A Pt atom (bonded to 8 C) of intact adsorbed Pt(MeCp)Me3 on pristine monoclinic HfO2(-111) (areal coverage of 0.76 per square nanometer) was studied in PBEsol ΔSCF on r2SCAN+rVV10 geometries (remark: not checked against measurements; less sure for a transition metal in a compound), where its core-level Pt 4f7/2 binding-energy shift (relative to Pt bonded to 8 C in gaseous Pt(MeCp)Me3) equals 0.00 eV.